DFT results

At the PBE+U level, trigonal Ba2CoVO6 [P-3m1, #164] shows a formation energy of -2.54 eV per atom.
At the DFT-PBE level, orthorhombic Zn3O2Se [Imm2, #44] shows a formation energy of -1.08 eV per atom.
According to revPBE, L12 Fe3Au has a formation energy of 0.11 eV per atom.
At the DFT-PBE level, rhombohedral TaNb6C7 [R-3m, #166] shows a formation energy of -0.62 eV per atom.